Calculated properties

When a neutral vacancy on the lead sublattice (VPb) (site 1 of 3) in monoclinic Pb3Cd3S4Se2 (Cm, monoclinic) (36-site supercell) is calculated with r2SCAN0, the computed max. energy gap near EF is 1.623 eV. We ran vdW-DF2 on a neutral Ir vacancy (site 2 of 3) in Sc3Ir2Co (P-3m1) (36-atom cell, from the pure elements) (remark: doubtful: it includes the strain energy of another functional's geometry) and found that its formation enthalpy is 1.8 eV. When the (100) surface of monoclinic Pb4S3Se (P2_1/m, monoclinic) (film thickness 7.9 Å) is calculated with GGA-PBEsol, the E_vac − E_CBM is 3.4 eV. When a freestanding sheet of orthorhombic Ge4SSe3 (Cmc2_1, orthorhombic) (1L) is calculated with DFT-LDA (remark: doubtful: it includes the strain energy of another functional's geometry), the ΔHf is -0.1 eV atom⁻¹. We ran GAM on the (100) surface of ScNiSn (Pnma) (13.2 Å film) (remark: doubtful: it includes the strain energy of another functional's geometry) and found that its E_surf is 1.6 J m⁻². We ran r2SCAN meta-GGA on a lanthanum-on-tungsten substitution (LaW) in hexagonal WC (1-in-18 replacement) (remark: doubtful) and found that its ΔE_sub is 7.0 eV. We ran BEEF-vdW on orthorhombic LuAu3 (Pmmn, orthorhombic) and found that its computed VBM–CBM gap is 0.0 eV. We ran SevenNet-l3i5 (machine-learned potential) on Ba2LuScAu2Te6 (C2/m) and found that its isotropic shear modulus μ (Hill approximation) is 11.13 GPa, its Young's modulus (Voigt–Reuss–Hill average) is 29.98 GPa, its highest Gamma-point phonon wavenumber of the calculated cell is 180.3 cm⁻¹, its ν_VRH is 0.347, its longitudinal wave velocity of the polycrystalline aggregate is 2.571 km s⁻¹ and its shear sound speed (polycrystalline) is 1.246 km s⁻¹. We ran TASK on the (010) surface of monoclinic ScBiSe3 (P2_1/m, monoclinic) (film thickness 7.9 Å) and found that its IP is 5.8 eV. When the (11-20) surface of trigonal Rb2NaRhCl6 (P-3m1, trigonal) (film thickness 10.4 Å) is calculated with HSE06 hybrid DFT, the IP is 7.0 eV. We ran HSE06 hybrid DFT on a neutral tellurium-on-lead antisite (TePb) (site 4 of 4) in triclinic Pb8STe7 (P-1, triclinic) (32-atom supercell, elemental reference states) and found that its formation enthalpy is 1.9 eV. When the (101) surface of FeBi2 (I4/mcm) (10.9 Å film) is calculated with PBEsol+DMFT, the maximum PM-phase persistent d-shell moment is 2.283 μ_B and the maximum short-time (τ = 0) d-shell moment is 2.552 μ_B. We ran HISS on a zirconium-on-hafnium substitution (ZrHf) in cubic HfFe4Al (F-43m, cubic) (1-in-4 replacement) and found that its electronic DOS in a window of about ±0.4 eV centered on the Fermi energy is 0.498 states/eV per atom, its degree of spin polarisation around EF is -36.89 %, its net μ_spin per cell is 38.89 μ_B and its largest atomic spin magnetic moment is 2.947 μ_B. When the (010) surface of monoclinic In3Ga2AsSb4 (Cm, monoclinic) (film thickness 8.9 Å) is calculated with HSE06 hybrid DFT, the E_vac − E_CBM is 3.7 eV. When a freestanding sheet of monoclinic WMoSSe3 (P2_1/m, monoclinic) (2 monolayers) is calculated with rev-vdW-DF2, the IP is 5.1 eV. We ran GGA-PBEsol on the (001) surface of orthorhombic Ni2SnAs (Pmmn, orthorhombic) (film thickness 13.0 Å) and found that its electronic DOS in a window of about ±0.2 eV centered on the Fermi energy is 0.598 states/eV per atom. When a platinum-on-palladium substitution (PtPd) (site 2 of 4) in tetragonal Pd9Au2Zn (P4/mmm, tetragonal) (1-in-36 replacement) is calculated with GGA-PBEsol, the ΔE_sub is 0.1 eV. We ran GGA-PBEsol on tetragonal LaTa2Ru3 (P4/mmm, tetragonal) and found that its second-order elastic constant C33 is 315.5 GPa, its second-order elastic constant C44 is 46.58 GPa, its ν_VRH is 0.315, its longitudinal wave velocity of the polycrystalline aggregate is 4.652 km s⁻¹, its shear sound speed (polycrystalline) is 2.416 km s⁻¹ and its Debye characteristic temperature from elastic data is 310.2 K. We ran HSE12s on the (101) surface of CoCuSn4 (P4/mmm) (3.6 Å film) and found that its computed VBM–CBM gap is 0.0 eV. We ran HSE06 hybrid DFT on Zn3SSe2 (Cc) and found that its computed VBM–CBM gap is 2.6 eV. We ran vdW-DF-cx on the (010) surface of monoclinic In2ZrTe3 (C2/m, monoclinic) (film thickness 6.4 Å) and found that its WF is 4.5 eV. We ran HSE06 hybrid DFT on the (10-10) surface of trigonal V3Mo2Cr4 (P-3m1, trigonal) (film thickness 10.8 Å) (remark: doubtful: it includes the strain energy of another functional's geometry) and found that its E_surf is 3.6 J m⁻². We ran HSE03+SOC on the (110) surface of WMoAl2 (P4mm) (11.4 Å film) and found that its computed VBM–CBM gap is 0.0 eV. We ran vdW-DF-C09 on Ga substituting for Si in ZrCoSi (Pnma) (1 in 8) and found that its electronic DOS in a window of about ±0.4 eV centered on the Fermi energy is 0.712 states/eV per atom. We ran r2SCAN meta-GGA on the (100) surface of VCo3Ni4 (I4/mmm) (8.6 Å film) (remark: doubtful) and found that its electronic DOS in a window of about ±0.2 eV centered on the Fermi energy is 0.773 states/eV per atom, its degree of spin polarisation around EF is -53.29 % and its largest atomic spin magnetic moment is 2.150 μ_B. When tetragonal NbSiSb (P4/nmm, tetragonal) is calculated with PET-MAD-S 1.6 (machine-learned potential), the ΔHf is -0.5 eV atom⁻¹. We ran GGA-PBEsol on orthorhombic PbGeO4 (Pnc2, orthorhombic) and found that its highest Gamma-point phonon wavenumber of the calculated cell is 689.1 cm⁻¹, its enthalpy of mixing ΔH_mix from the Pbcn end members PbO2 and GeO2 is 70.45 meV/atom, its isotropic shear modulus μ (Hill approximation) is 39.80 GPa, its Young's modulus (Voigt–Reuss–Hill average) is 110.5 GPa, its ν_VRH is 0.389 and its longitudinal wave velocity of the polycrystalline aggregate is 5.117 km s⁻¹. When triclinic K2N2O5 (P1, triclinic) is calculated with r2SCAN meta-GGA, the a is 4.494 Å, the b-axis lattice constant is 5.190 Å and the unit cell dimension c is 6.699 Å. We ran r2SCAN+D3(BJ) on trigonal AlSeCl (P3m1, trigonal) and found that its second-order elastic constant C44 is 5.68 GPa and its ν_VRH is 0.256. We ran r2SCAN meta-GGA on orthorhombic Pd7PtGe4Si4 (Fmm2, orthorhombic) (mid pair) and found that its shortest Pt···Pt pair distance d_min is 3.509 Å. When a neutral selenium-on-germanium antisite (SeGe) in orthorhombic Cu2HgGeSe2Te2 (Fmm2, orthorhombic) (32-atom supercell, elemental reference states) is calculated with DFT-LDA (remark: doubtful: it includes the strain energy of another functional's geometry), the formation enthalpy is 1.3 eV. When a (100) slab of CaMn2NP (roughly 7 angstroms thick, using the ordered phase's crystallographic axes, outermost manganese atoms replaced by zinc) is calculated with HSE06 hybrid DFT, the total magnetic moment per atom is 0.6 μ_B/atom.